Computed values

the gas-phase insertion TaH3Cp2 + SiCl2 → TaH2(SiHCl2)Cp2 by ωB97M-V//ωB97X-D3(BJ) => Eckart-barrier tunneling enhancement factor at the highest saddle point at 100 °C 1, Eckart-barrier tunneling enhancement factor at the highest saddle point at 200 °C 1, Eckart-barrier tunneling enhancement factor at the highest saddle point at 300 °C 1, Eckart-barrier tunneling enhancement factor at the highest saddle point at 400 °C 1
the reactant complex of the gas-phase ligand exchange Sn(C2H5)Cl3 + Zn(C2H5)2 → Sn(C2H5)2Cl2 + Zn(C2H5)Cl, singlet by ωB97M-V//ωB97X-D3(BJ) (remark: not checked against measurements) => ΔH(298 K) relative to separated reactants -26.5 kJ/mol
In adatom on Rh(110) by transition-state theory on PBEsol (remark: the same calculation in r2SCAN+rVV10 missed its lab check on barriers; the prefactor is assumed, and may be tenfold off) => rate per path of the adatom exchange mechanism with a surface-layer atom at 25 °C 0.00073 s⁻¹, rate per path of the adatom exchange mechanism with a surface-layer atom at 100 °C 0.89 s⁻¹, rate per path of the adatom exchange mechanism with a surface-layer atom at 250 °C 3000 s⁻¹, rate per path of the adatom exchange mechanism with a surface-layer atom at 400 °C 270000 s⁻¹
elementary step WBr5* → WBr4* + Br* on the Si termination of tetragonal WSi2(112) at 7.2 nm⁻² H precoverage, 1.24 nm² cell by rev-vdW-DF2 (remark: this method missed its lab check on clean surfaces' barriers; the layer rearranges into a higher form than its reference, and a lower one may exist; any barrier to entering the layer is left out; the top lies below the separated reactants or products) => apparent activation energy relative to the gas-phase reactant -1.89 eV
Fe adatom on Os(0001) by transition-state theory on RPBE with r2SCAN+rVV10's prefactor (remark: the same calculation in r2SCAN+rVV10 missed its lab check on barriers) => adatom hop rate per path along the easy diffusion direction at 25 °C 4.2e+07 s⁻¹, adatom hop rate per path along the easy diffusion direction at 100 °C 4e+08 s⁻¹, adatom hop rate per path along the easy diffusion direction at 250 °C 5.2e+09 s⁻¹, adatom hop rate per path along the easy diffusion direction at 400 °C 2.1e+10 s⁻¹
aluminium nitride, titanium on the aluminum site next to sulfur on the nitrogen site, charge +1, spin 1/2, about Cs symmetry, nucleus: Al with 4 N at 1.86 to 1.94 Å, 2.76 Å from the atom with the most spin, mean of 2 alike by PBEsol on HSE06 geometries (remark: the isotropic part lacks core polarization) => ²⁷Al isotropic hyperfine coupling constant 18.1 MHz, axial part b of the aluminum-27 hyperfine interaction (A∥ = A_iso + 2b) -0.51 MHz
reaction Si3H8* → SiH3SiH2* + SiH3* on Ni-terminated δ-Ni2Si(100) (axes b < a < c) precovered with 2.9 PF3 per nm², 1.05 nm² cell by optB88-vdW//rev-vdW-DF2 (remark: the same calculation in rev-vdW-DF2 missed its lab check on clean surfaces' barriers; the layer rearranges into a higher form than its reference, and a lower one may exist; an adsorbate has partly split; it may split as it lands; the barrier may be too low, as DFT didn't follow the whole path) => activation barrier relative to the adsorbed reactant 0.30 eV
zinc(II) oxide, zinc-site vacancy next to silver on the zinc site, net spin 2 μB at charge +1 and 1 μB at charge 0 by HSE06 (remark: the spin is unsure; from an extrapolated curve; such values missed their lab check) => ΔE_rel at q = +1, initial geometry q = 0 0.59 eV, Huang–Rhys factor on the q = +1 potential energy surface, starting from the q = 0 structure 22
gallium zinc oxide (amorphous, 5 Ga per 1 Zn), O atom (bonded to 3 Ga; 3.67 Å from the defect) at an O vacancy (charge +2; the missing O was bonded to 3 Ga; nearest metals Ga at 1.8 Å, Ga at 2.0 Å, Ga at 2.4 Å, Ga at 3.2 Å and Ga at 3.2 Å) by r²SCAN (remark: not checked against measurements; a learned potential made the glass; without the cell's charged background, about 0.2 eV higher per unit of positive charge; with the core hole its sign may differ) => initial-state O 1s core-level binding energy shift relative to the O average in the defect-free film 0.47 eV, initial-state O 1s core-level binding energy shift relative to the same atom in the defect-free structure -0.11 eV
W (Im-3m), solute Mo on the (110) surface, unreconstructed, with the step along [1-11], on the vicinal (5 4 -1) surface with terraces 11.6 Å wide, one Mo per 8.2 Å of step, with Mo in place of a top-layer W atom in the terrace's middle by PBEsol => magnetic moment on the Mo atom 0.0 μB
α-cristobalite SiO2(101) with 4.9 single silanols per nm², reaction O-TiBr3* + H2O → O-TiBr2(OH)* + HBr (co-reactant's ligand exchange; following O-H* + TiBr4 → O-TiBr3* + HBr; the grafted Ti is bonded to one O of the surface), 1.63 nm² cell by RPBE//r2SCAN+rVV10 (remark: r2SCAN+rVV10 missed its lab check on barriers) => activation energy from the adsorbed state 0.80 eV, E_TS relative to the separated reactants 0.50 eV, back-reaction barrier from the surface-bound products 0.37 eV, overall barrier E_b (biggest climb from any state to a downstream state, up to and including desorption) 0.80 eV
Ar at the symmetric [1-210] tilt grain boundary with (10-11) boundary plane in hcp Ru, one solute atom per 0.66 nm² by PBEsol (remark: the same calculation in r2SCAN missed its lab check) => segregation energy at the preferred site with respect to the substitutional position in bulk Ru (negative = exothermic) -0.90 eV
elemental silicon, substitutional indium impurity next to a substitutional gold impurity, charge 0, spin 1, about C3v symmetry, nucleus: Si with 4 Si at 2.35 to 2.36 Å, 7.73 Å from the atom with the most spin, mean of 6 alike by DD-PBE0 on HSE06 geometries (remark: the ground state is unsure; the isotropic part lacks core polarization) => ²⁹Si Fermi contact term -2.65 MHz, ²⁹Si anisotropic hyperfine parameter b (with A∥ = a + 2b) -0.92 MHz
the aqueous equilibrium [CeF5(H2O)2]⁻ ⇌ [CeF5(OH)]²⁻ + H2O + H⁺ by r2SCAN-D4/SMD//B3LYP-D4 with 12 explicit outer waters (remark: the same calculation in ωB97M-V/SMD missed its lab check; the method's mean absolute error on like measurements is 2.6 log units) => pKa (25 °C) 8.4
indium zinc oxide (amorphous, 1 In per 3 Zn), O atom (bonded to 4 Zn; 3.76 Å from the defect) at an O vacancy (charge +2; the missing O was bonded to 4 Zn; nearest metals Zn at 2.2 Å, Zn at 2.4 Å, Zn at 2.5 Å, Zn at 2.8 Å and Zn at 3.5 Å) by HSE06 on r2SCAN geometries (remark: such values missed their lab check; a learned potential made the glass) => ¹⁷O quadrupolar coupling constant C_Q 2.06 MHz
Hf0.5Zr0.5O2 in the antipolar orthorhombic phase, space group Pbca (No. 61), clamped to the polar phase's (011) plane at -2% biaxial strain, in its own lowest orientation, one quasi-random Hf16Zr16O64 cell by r2SCAN+rVV10 => crystal volume per cation-sublattice site 32.62 Å^3, in-plane film stress, averaged over the two in-plane directions (tensile > 0) -7.8 GPa